Calculated properties

| crystal | space group | method | result |
|---|---|---|---|
| SrRb3Cs2Br6 | C2/m, #12 | r2SCAN+rVV10 | electrons per atom (filled shells, Cs 5p) 6.0; band centre from the Fermi level (filled shells, Cs 5p) -11.65 eV; electrons per atom (filled shells, Rb 4p) 6.0; band centre from the Fermi level (filled shells, Rb 4p) -14.32 eV; electrons per atom (filled shells, Br 4p) 5.8; band centre from the Fermi level (filled shells, Br 4p) -5.99 eV |
| InNa3Rb2O4 | Pnnm, #58 | r2SCAN | electrons per atom (filled shells, Rb 4p) 5.9; band centre from the valence band top (filled shells, Rb 4p) -10.15 eV; electrons per atom (filled shells, In 5s) 0.8; band centre from the valence band top (filled shells, In 5s) -5.26 eV; electrons per atom (filled shells, In 5p) 0.9; band centre from the valence band top (filled shells, In 5p) -1.61 eV |
| InScY2 | P21/m, #11 | r2SCAN | electrons per atom (filled shells, In 5p) 2.6; band centre from the Fermi level (filled shells, In 5p) -1.79 eV |
| La2RuGa2 | C2/m | r2SCAN | electrons per atom (filled shells, La 5d) 2.2; band centre from the Fermi level (filled shells, La 5d) -1.93 eV; electrons per atom (filled shells, La 4f) 0.2; band centre from the Fermi level (filled shells, La 4f) -1.34 eV; electrons per atom (filled shells, Ru 4d) 7.4; band centre from the Fermi level (filled shells, Ru 4d) -1.93 eV |
| AlBe4Fe | F-43m, #216 | r2SCAN | electrons per atom (filled shells, Fe 3d) 6.8; band centre from the Fermi level (filled shells, Fe 3d) -1.93 eV; electrons per atom (filled shells, Al 3p) 1.8; band centre from the Fermi level (filled shells, Al 3p) -4.53 eV |
| PtRh6Ba3B2 | R-3m, #166 | r2SCAN | electrons per atom (filled shells, Ba 5p) 5.9; band centre from the Fermi level (filled shells, Ba 5p) -13.11 eV; electrons per atom (filled shells, Rh 4d) 8.4; band centre from the Fermi level (filled shells, Rh 4d) -2.11 eV; electrons per atom (filled shells, Pt 5d) 9.2; band centre from the Fermi level (filled shells, Pt 5d) -2.78 eV |
| ZnCuGe2O6 | C2/c, #15 | r2SCAN+U | electrons per atom (filled shells, Ge 4p) 1.0; band centre from the valence band top (filled shells, Ge 4p) -4.58 eV; electrons per atom (filled shells, O 2p) 5.1; band centre from the valence band top (filled shells, O 2p) -2.94 eV |
| Zn3W4Sc2C3 | C2/c, #15 | r2SCAN | electrons per atom (filled shells, Sc 3d) 2.0; band centre from the Fermi level (filled shells, Sc 3d) -2.64 eV; electrons per atom (filled shells, W 5d) 5.0; band centre from the Fermi level (filled shells, W 5d) -3.63 eV; electrons per atom (filled shells, Zn 3d) 9.9; band centre from the Fermi level (filled shells, Zn 3d) -7.44 eV |